Computed values

[GGA-PBEsol] Au₂CdGeS₄ (space group Pmn2₁, orthorhombic): calculated lowest direct band-gap energy E_dir = 0.999 eV
[PET-OMat-S (machine-learned potential)] HfCo2P2 (space group P-3m1): shear modulus (VRH average) = 75.88 GPa, isotropic Young's modulus in the Voigt–Reuss–Hill (VRH) scheme = 199.2 GPa, elastic stiffness coefficient c11 = 260.8 GPa, elastic stiffness coefficient c12 = 129.1 GPa, elastic stiffness coefficient c13 = 135.8 GPa, elastic stiffness coefficient c33 = 271.6 GPa
[DFT-LDA] AlSbSe (space group P21/m) (remark: doubtful: it includes the strain energy of another functional's geometry): enthalpy of formation = -0.42 eV atom⁻¹
[GGA-PBEsol] Zr₃NbTi₂Ge₄ (space group Amm2, orthorhombic), -0.8% biaxial strain in the (100) plane: volume = 17.3 Å³/atom